| compound | space group | system | theory | remark | result |
|---|---|---|---|---|---|
| TiNi9Sb2 | P4/mmm | neutral Ni vacancy (site 3 of 4), 48-atom cell, from the pure elements | DFT (LDA) | doubtful: it includes the strain energy of another functional's geometry | formation energy 0.77 eV |
| intermetallic Ba8Ir4Cu3Au | R3m, no. 160 | - | optPBE-vdW | doubtful: it includes the strain energy of another functional's geometry | energy of mixing from Ba2IrCu and Ba2IrAu in the R3m structure 0.366 meV/atom |
| LaYSbO2 | I4mm | neutral B interstitial, 25-atom cell | r2SCAN+SOC | - | density of states within about 0.4 eV of the Fermi level 0.059 states/eV per atom |
| intermetallic La2NiAu2 | C2/m, no. 12 | - | AM05 | doubtful: it includes the strain energy of another functional's geometry | formation energy -0.55 eV per atom |
| CeSbTe | - | slab model of the (001) surface, about 9 Å thick, with Se for the outermost Te | WC | - | work function 4.21 eV |
| palladium boride Pd7B3 | P6_3mc, no. 186 | carbon-for-boron substitution, 1 in 12 | r2SCAN+D3(BJ)-ATM | - | density of states within about 0.4 eV of the Fermi level 0.328 states/eV per atom |
| FeLaCN | P4/nmm, no. 129 | - | DFT-PBEsol | - | density of states within about 0.2 eV of the Fermi level 0.400 states/eV per atom; shear modulus (Hill average) 89.72 GPa; Young's modulus (Hill average) 234.3 GPa; elastic constant C11 319.2 GPa; elastic constant C12 177.3 GPa; elastic constant C13 134.5 GPa |
| intermetallic V3Ru2Fe2 | R-3m, no. 166 | (0001) surface plane, 5.9 Å film | PBEsol+DMFT | - | largest lasting moment of a d shell in the paramagnet 1.721 μB; largest instantaneous moment of a d shell 2.358 μB; mass enhancement of the quasiparticles 2.980 |
| VPt3S2Se6 | Pm | sheet, 1 layer | r2SCAN+D3(BJ) | doubtful: it includes the strain energy of another functional's geometry | formation energy -0.42 eV per atom |
| FrRb2Ag3As2 | R-3m | Se substituting for As, 1 in 8 | mBEEF | doubtful | substitution energy 0.12 eV |
| intermetallic Mn2Cr6Co | Immm, no. 71 | - | DFT-PBEsol | - | calculated band gap 0.00 eV |
| SrRuP2O8 | C2/m | N substituting for O (site 1 of 3), 3.12% N | DFT-r2SCAN | - | net spin moment of the cell 7 μB; largest spin moment on one atom 1.242 μB |
| barium chromium tin fluoride BaCrSn2F8 | P-1, no. 2 | indium-for-tin substitution, 1 in 6 | r2SCAN+rVV10 | - | lattice constant a 4.203 Å; lattice constant b 6.243 Å; lattice constant c 7.120 Å; mean distance from the doped site to its 6 nearest neighbours 2.380 Å; change in volume per atom -1.385 % |
| Ta2CS2 | - | neutral carbon-site vacancy in a sheet, 35-atom cell | DFT-PBEsol | - | work function 5.42 eV |
| ZrHfS3Se | C2/m, no. 12 | freestanding sheet, 1 layer | HSEsol | - | electron affinity 5.16 eV |
| Heusler FeCo2Ge | Fm-3m | Mo substituting for Co, 1 in 16 | DFT-r2SCAN | - | lattice constant a 5.732 Å; mean distance from the doped site to its 8 nearest neighbours 2.536 Å; change in volume per atom 1.477 % |